Calculated properties

TiPbS2Se2 in P3m1, V substituting for Pb, 1 in 4 / rev-vdW-DF2 / ΔE_sub: -3.00 eV
ordered Hf0.25Zr0.75O2 in Amm2, substitutional titanium impurity at the zirconium site (site 2 of 2), site fraction 1/6 / PBEsol / ΔE_sub: 1.32 eV
ordered Hf0.5Zr0.5C in P4/mmm, substitutional scandium impurity at the zirconium site, site fraction 1/8 / PBEsol / ΔE_sub: 0.97 eV
tantala (Ta2O5) in Cmmm, substitutional zirconium impurity at the tantalum site, site fraction 1/8 / r2SCAN (remark: doubtful: it includes the strain energy of another functional's geometry) / ΔE_sub: 1.06 eV
Sn3S5Se in P3m1, P substituting for S (site 1 of 5), 1 in 20 / PET-OMat-S+D3(BJ) (machine-learned potential) / ΔE_sub: 1.89 eV
Mo2S2SeTe in P3m1, substitutional antimony impurity at the molybdenum site (site 4 of 4), site fraction 1/12 / vdW-DF (remark: doubtful: it includes the strain energy of another functional's geometry) / ΔE_sub: 3.69 eV
MgPt2In3 in R3m, substitutional palladium impurity at the platinum site (next to 5 In and 3 Mg), site fraction 1/8 / SevenNet-0 (machine-learned potential) / ΔE_sub: 0.32 eV
TiSiC2 in P3m1, substitutional vanadium impurity at the titanium site (site 2 of 3), site fraction 1/12 / PET-OMat-S+D3(BJ) (machine-learned potential) / ΔE_sub: 0.31 eV
ordered TiGe0.25Si1.75 in C2, substitutional zirconium impurity at the titanium site (site 2 of 3), site fraction 1/8 / PET-OMat-S (machine-learned potential) / ΔE_sub: 0.18 eV
TaWSe4 in P-6m2, substitutional molybdenum impurity at the tungsten site, site fraction 1/4 / PET-OMat-S (machine-learned potential) (remark: doubtful: it includes the strain energy of another functional's geometry) / ΔE_sub: -0.39 eV
Mg3O2Se in P-3m1, substitutional nitrogen impurity at the oxygen site, site fraction 1/8 / PBE / ΔE_sub: 2.52 eV
Sn3SeTe2 in P-3m1, substitutional bromine impurity at the selenium site, site fraction 1/4 / MACE-MPA-0 (machine-learned potential) / ΔE_sub: -0.17 eV
coesite (silicon dioxide), substitutional gallium impurity at the silicon site (site 2 of 2), site fraction 1/8 / SevenNet-l3i5 (machine-learned potential) / ΔE_sub: 5.26 eV
InGa3Al2N6 in P3m1, substitutional cadmium impurity at the aluminum site (site 1 of 2), site fraction 1/6 / PBEsol / ΔE_sub: 4.94 eV
In3GaAl2N6 in P1, C substituting for N (site 2 of 6), 1 in 12 / AM05 (remark: doubtful: it includes the strain energy of another functional's geometry) / ΔE_sub: 3.92 eV
aluminum oxide (Al2O3) in R3m, substitutional zinc impurity at the aluminum site (5-fold site), site fraction 1/14 / PET-OMat-S (machine-learned potential) / ΔE_sub: 5.98 eV